DFT results

Formula, Case, Functional, Remark, Result
diamond-cubic Ge, "complex formed by substitutional bismuth and substitutional carbon, net spin 1 μB at charge 0 and 0 μB at charge -1", r²SCAN + one-dimensional multiphonon theory with HSE06 coupling, "one charge would lose its carrier to a band; from an extrapolated curve; other routes probably dominate; such values missed their lab check badly, and real capture can be far faster", "direct nonradiative multiphonon hole capture cross section at T = 300 K, initial charge state -1 1.3e-16 cm²"
reaction (CH3)2NNH2* → N(CH3)2* + NH2* on Ru(0001) precovered with 1.3 hfac per nm², "1.59 nm² cell, hfac: hexafluoroacetylacetonate", r²SCAN+rVV10//rev-vdW-DF2, the same calculation in rev-vdW-DF2 missed its lab check on clean surfaces' barriers; any barrier to entering the layer is left out, transition-state energy referenced to the vapor-phase reactant -2.04 eV